Simulation summary

Q: What does TASK give for a C dangling bond (backed by three Si) with added O near the interface of SiO2 on the polar faces of 4H-SiC (1.0 Å into the 4H-SiC from interface 2, the C face, (000-1), of 4H-SiC against SiO2) (remark: one site in one model; a lower structure may be missing; the same calculation in HSE06 missed its lab check)?
A: The transition level above valence band of 4H-SiC (+1/0) is 0.50 eV.